{"formula": "SrCa2Zn3(110)", "sg": "P4/mmm", "case": "10.4 Å slab", "xc": "vdW-DF3-opt2", "calculated bandgap energy [eV]": 0.00}
{"formula": "Pd5Zn2Al(100)", "sg": "I4/mmm", "case": "10.0 Å slab", "xc": "DFT (PBEsol)", "calculated bandgap energy [eV]": 0.00}
{"formula": "PtAu3(110)", "sg": "Pmmm", "case": "11.6 Å slab", "xc": "HSE06 hybrid DFT", "calculated bandgap energy [eV]": 0.00}
{"formula": "NaLi2AgI4", "sg": "Aem2", "xc": "HSE06 hybrid DFT", "calculated bandgap energy [eV]": 4.01}
{"formula": "LaY5Bi6(010)", "sg": "C2/m", "case": "13.4 Å slab", "xc": "r2SCAN meta-GGA", "calculated bandgap energy [eV]": 0.00}
{"formula": "NbNi4", "sg": "Imma", "xc": "BEEF-vdW", "calculated bandgap energy [eV]": 0.00}
{"formula": "ordered Hf0.75Zr0.25WAg", "sg": "I4mm", "xc": "HSE06 hybrid DFT", "calculated bandgap energy [eV]": 0.00}
{"formula": "PdNi2Al3", "sg": "P4/mmm", "case": "(110) surface, 6.2 Å film", "xc": "HSE06 hybrid DFT", "calculated bandgap energy [eV]": 0.00}
{"formula": "BaMg2AuSi(100)", "sg": "I4mm", "case": "4.5 Å slab", "xc": "HSEsol", "calculated bandgap energy [eV]": 0.00}
{"formula": "YHf5N6", "sg": "C2/m", "xc": "HSEsol", "calculated bandgap energy [eV]": 0.00}
{"formula": "ScBi2Se2S2Cl", "sg": "Cm", "xc": "HSE06 hybrid DFT", "calculated bandgap energy [eV]": 2.11}
{"formula": "ordered In0.5GaAl0.5O3(010)", "sg": "C2/c", "case": "9.0 Å slab", "xc": "sX-LDA", "calculated bandgap energy [eV]": 2.63}
{"formula": "Ag2ZnSiS4", "sg": "C2", "expt.": "Ag2ZnSiS4 (monoclinic, Pc): band gap 3.28 eV (direct)", "xc": "r2SCAN meta-GGA", "calculated bandgap energy [eV]": 2.12}
{"formula": "ordered Mg0.2Cd0.8Se0.4Te0.6(010)", "sg": "Cm", "case": "6.7 Å slab", "xc": "HISS", "calculated bandgap energy [eV]": 2.75}
{"formula": "RuCo2Ni2Al5(010)", "sg": "Amm2", "case": "6.0 Å slab", "xc": "HSE06 hybrid DFT", "calculated bandgap energy [eV]": 0.00}
{"formula": "ordered Rb0.5K0.5HI2", "sg": "I422", "xc": "AM05", "calculated bandgap energy [eV]": 3.79}